DFT results

formula  symmetry  theory  remark  result
ZrRu2Si3  I4/mmm, #139  MACE-MPA-0 (machine-learned potential)  -  elastic modulus C44 20.62 GPa; VRH Poisson's ratio 0.388; aggregate compressional wave velocity V_P 5.407 km/s; transverse sound velocity v_t of the polycrystalline aggregate 2.315 km/s; Debye temperature Θ_D from the average sound velocity 307.3 K
CrPt4NiP  P4/mmm, #123  PET-OMat-S (machine-learned potential)  -  elastic modulus C44 57.05 GPa; VRH Poisson's ratio 0.337; aggregate compressional wave velocity V_P 4.322 km/s; transverse sound velocity v_t of the polycrystalline aggregate 2.143 km/s; Debye temperature Θ_D from the average sound velocity 293.1 K
TiVGe  P-62m, #189  PET-OMat-S (machine-learned potential)  -  elastic modulus C44 85.08 GPa; VRH Poisson's ratio 0.309; aggregate compressional wave velocity V_P 6.197 km/s; transverse sound velocity v_t of the polycrystalline aggregate 3.259 km/s; Debye temperature Θ_D from the average sound velocity 437.3 K
KAgTlAlS4  I-4, #82  PET-OMat-S (machine-learned potential)  -  elastic modulus C44 12.07 GPa; VRH Poisson's ratio 0.399; aggregate compressional wave velocity V_P 3.571 km/s; transverse sound velocity v_t of the polycrystalline aggregate 1.464 km/s; Debye temperature Θ_D from the average sound velocity 164.5 K
Cd4SnTe5  R-3m, #166  SevenNet-l3i5 (machine-learned potential)  -  elastic modulus C44 19.78 GPa; VRH Poisson's ratio 0.324; aggregate compressional wave velocity V_P 3.213 km/s; transverse sound velocity v_t of the polycrystalline aggregate 1.640 km/s; Debye temperature Θ_D from the average sound velocity 176.8 K
MgMn5Te6  P3m1, #156  SevenNet-0 (machine-learned potential)  -  elastic modulus C44 3.48 GPa; VRH Poisson's ratio 0.427; aggregate compressional wave velocity V_P 3.007 km/s; transverse sound velocity v_t of the polycrystalline aggregate 1.071 km/s; Debye temperature Θ_D from the average sound velocity 113.2 K
BaYMn4P4  P4/mmm  r²SCAN  doubtful  elastic modulus C44 68.14 GPa; M_orb for the most magnetic atomic species 0.022 μ_B; VRH Poisson's ratio 0.230; aggregate compressional wave velocity V_P 5.810 km/s; transverse sound velocity v_t of the polycrystalline aggregate 3.441 km/s; Debye temperature Θ_D from the average sound velocity 444.2 K
Sc4WMn5  P4/mmm, #123  PET-OMat-S (machine-learned potential)  -  elastic modulus C44 63.39 GPa; VRH Poisson's ratio 0.228; aggregate compressional wave velocity V_P 4.550 km/s; transverse sound velocity v_t of the polycrystalline aggregate 2.701 km/s; Debye temperature Θ_D from the average sound velocity 358.0 K